Crystal & Space group & Case & Functional & Remark & Energy relative to the P21/m order with 30% unlike pairs [meV/atom] \\
\hline
ordered Hf$_{0.25}$Ti$_{0.75}$Si & #11 & 40% unlike-species pairs, P21/m ordering & PBEsol & doubtful: it includes the strain energy of another functional's geometry & -1.412 \\